Calculated properties

crystal  functional  remark  result
BaTiF₆(01-12) (R-3m)/InP(110) (F-43m)  r2SCAN+rVV10  -  work of interfacial separation 0.368 J/m2; smallest cross-interface atomic separation 2.27 Å; interface dipole -0.627 eV
LaCuOS(101) (P4/nmm)/LaCuOSe(101) (P4/nmm), lattice match 3  r2SCAN+rVV10  -  work of interfacial separation 2.02 J/m2; smallest cross-interface atomic separation 2.34 Å; interface dipole -0.236 eV
RuO₂(101) (P4₂/mnm)/MgB₉N(10-11) (R-3m)  r2SCAN+rVV10  this method failed a lab check: work of separation  work of interfacial separation 3.37 J/m2
HoTl(111) (Pm-3m)/TiSi₂(001) (Fddd)  r2SCAN+rVV10  -  work of interfacial separation 2.41 J/m2; smallest cross-interface atomic separation 2.64 Å; ΔΦ (film relative to the substrate) -0.543 eV